ωB97M-V/C-PCM//B3LYP-D4 run on reaction of H3O⁺(aq) with the WO3 model cluster WO2(OH)-OWO2OH that hydrolyzes the W–O bond, 1 M etchant, no further explicit water, hydrolysis (remark: this method missed its lab check; in ωB97M-V/SMD it lies below a neighboring minimum, so is no barrier from that side; includes the metal's uptake of water; the metal may hold too few waters; with so few waters the separated reactants lie too high, so the etchant seems too reactive; forms with a further bridge, which can be much lower, were left out) finished: Gibbs energy of the activated complex for tungsten–oxygen bond rupture minus that of the isolated reactants at 25 °C = 12.4 kJ mol⁻¹
ωB97M-V/SMD//B3LYP-D4 run on F⁻-mediated splitting of GeH2(SiH3)-SiH3 (SiGe model cluster) at its Ge–Si bond under aqueous conditions, no extra explicit H2O, [etchant] = 1 M, direct route, no adduct (remark: this method missed its lab check; no saddle was found, so a constrained structure stands in for it; with so few waters the separated reactants lie too high, so the etchant seems too reactive) finished: activation free energy with respect to the isolated reactants at 25 °C (Ge–F formation with Ge–Si scission) = 94.7 kJ mol⁻¹
ωB97M-V/C-PCM//B3LYP-D4 run on aqueous reaction of water with the AlN model cluster Al(OH)2(H2O)-NHAl(OH)2(H2O) that breaks the Al–N bond, pure-water hydrolysis, 3 explicit water molecules added (remark: this method missed its lab check; includes the metal's uptake of water; the metal may hold too few waters; forms with a further bridge, which can be much lower, were left out) finished: Gibbs energy of the activated complex for aluminum–nitrogen bond rupture minus that of the isolated reactants at 25 °C = 29.6 kJ mol⁻¹
LC-ωPBE-D3(BJ)/SMD//B3LYP-D4 run on Al-N bond breaking by OH⁻(aq) in AlN modeled as an Al(NH2)2(NH3)-NHAl(NH2)2(NH3) cluster, with 3 extra water molecules treated explicitly, 1 mol L⁻¹ etchant, via hydrolysis (remark: this method missed its lab check; includes the metal's uptake of water; the metal may hold too few waters; forms with a further bridge, which can be much lower, were left out) finished: Gibbs energy of the activated complex for aluminum–nitrogen bond rupture minus that of the isolated reactants at 25 °C = -83.6 kJ mol⁻¹, G(product complex) − G(separated reactants) at 25 °C = -115.7 kJ mol⁻¹